a collision-limit estimate on PBE0-D3(BJ) run on the gas-phase reaction Ir(C5Me5)(CO)2 → Ir(C5Me5)(CO) + CO (remark: not checked against measurements; a ground state's spin is unsure) finished: log10 of an upper bound on the high-pressure rate constant in s⁻¹ at 200 °C = -12.9, log10 of an upper bound on the high-pressure rate constant in s⁻¹ at 300 °C = -7.3, log10 of an upper bound on the high-pressure rate constant in s⁻¹ at 400 °C = -3.4
a collision-limit estimate on PBE0-D3(BJ) run on gas-phase reaction SiF3(OPh) → SiF3 + OPh (remark: not checked against measurements) finished: log10 of an upper bound on the high-pressure rate constant in s⁻¹ at 200 °C = -27.3, log10 of an upper bound on the high-pressure rate constant in s⁻¹ at 300 °C = -19.2, log10 of an upper bound on the high-pressure rate constant in s⁻¹ at 400 °C = -13.4
a collision-limit estimate on ωB97M(2)//PBE0-D3(BJ) run on the gas-phase reaction HfF3Cl → HfF3 + Cl (remark: not checked against measurements) finished: log10 of an upper bound on the high-pressure rate constant in s⁻¹ at 200 °C = -39.3, log10 of an upper bound on the high-pressure rate constant in s⁻¹ at 300 °C = -29.6, log10 of an upper bound on the high-pressure rate constant in s⁻¹ at 400 °C = -22.8
a collision-limit estimate on PBE0-D3(BJ) run on gas-phase reaction AuCl(CO) → AuCl + CO (remark: not checked against measurements) finished: log10 of an upper bound on the high-pressure rate constant in s⁻¹ at 200 °C = -7.6, log10 of an upper bound on the high-pressure rate constant in s⁻¹ at 300 °C = -3.2, log10 of an upper bound on the high-pressure rate constant in s⁻¹ at 400 °C = -0.1
a collision-limit estimate on ωB97M-V//PBE0-D3(BJ) run on the gas-phase reaction ZrCp(OEt)3 → ZrCp(OEt)2 + OEt (remark: not checked against measurements) finished: log10 of an upper bound on the high-pressure rate constant in s⁻¹ at 200 °C = -28.4, log10 of an upper bound on the high-pressure rate constant in s⁻¹ at 300 °C = -19.9, log10 of an upper bound on the high-pressure rate constant in s⁻¹ at 400 °C = -13.9
a collision-limit estimate on PBE0-D3(BJ) run on gas-phase reaction [AlCl2(OtBu)]2 → 2 AlCl2(OtBu) (remark: not checked against measurements) finished: log10 of an upper bound on the high-pressure rate constant in s⁻¹ at 200 °C = -13.2, log10 of an upper bound on the high-pressure rate constant in s⁻¹ at 300 °C = -7.2, log10 of an upper bound on the high-pressure rate constant in s⁻¹ at 400 °C = -3.0
a collision-limit estimate on CCSD(T)//PBE0-D3(BJ) run on gas-phase reaction Sb(iPr)Cl2 → SbCl2 + iPr (remark: not checked against measurements) finished: log10 of an upper bound on the high-pressure rate constant in s⁻¹ at 200 °C = -6.0, log10 of an upper bound on the high-pressure rate constant in s⁻¹ at 300 °C = -1.5, log10 of an upper bound on the high-pressure rate constant in s⁻¹ at 400 °C = 1.6
a collision-limit estimate on ωB97M(2)//PBE0-D3(BJ) run on gas-phase reaction LaCl2I → LaCl2 + I (remark: not checked against measurements) finished: log10 of an upper bound on the high-pressure rate constant in s⁻¹ at 200 °C = -25.6, log10 of an upper bound on the high-pressure rate constant in s⁻¹ at 300 °C = -18.3, log10 of an upper bound on the high-pressure rate constant in s⁻¹ at 400 °C = -13.2